{"formula": "clean (010) surface of β-Ga2O3", "case": "Cl atom (bonded to Si, and to Ga of the surface) of intact adsorbed SiMe3Cl, adsorbed at an areal density of 0.73/nm²", "xc": "r2SCAN+rVV10", "remark": "the surface is metastable, as it has a lower form; at best metastable, as a reacted form is lower", "length of the Cl–Si bond [Å]": 2.16, "Cl–Ga bond length to the surface [Å]": 2.43, "perpendicular height above the outermost heavy atom of the adsorbate-free substrate [Å]": 2.0}
{"formula": "Ge(100)-(2×1), with one OH and one H on each dimer, and every OH on the same side of the row", "case": "Cl atom (in Cl3Si; bonded to Si; one of 3 alike) of reacted SiHCl3 (split into Cl3HOSi (with OH from the slab, with no bond to the surface) and H (on Ge)), coverage 0.78 per nm²", "xc": "r2SCAN+rVV10", "remark": "other products may be lower", "length of the Cl–Si bond [Å]": 2.04, "perpendicular height above the outermost heavy atom of the adsorbate-free substrate [Å]": 2.1}
{"formula": "diamond cubic Si", "sg": "Fd-3m", "case": "Se on Si's site next to interstitial Cl, charge 0, Cs symmetry", "xc": "HSE06 at r2SCAN's lattice", "d(Cl–Si) at the defect (64-atom host supercell, 1 k-point) [Å]": 2.066}
{"formula": "clean NiSi(010) slab (Miller indices referred to the Pnma cell with b shortest)", "case": "Cl atom (bonded to Si, and to Ni of the surface) of intact adsorbed SiMe2Cl2, adsorbed at an areal density of 0.89/nm²", "xc": "r2SCAN+rVV10", "remark": "the thin slab distorts; the surface is metastable, as it has a lower form; at best metastable, as a reacted form is lower", "length of the Cl–Si bond [Å]": 2.09, "Cl–Ni bond length to the surface [Å]": 2.48, "perpendicular height above the outermost heavy atom of the adsorbate-free substrate [Å]": 2.5}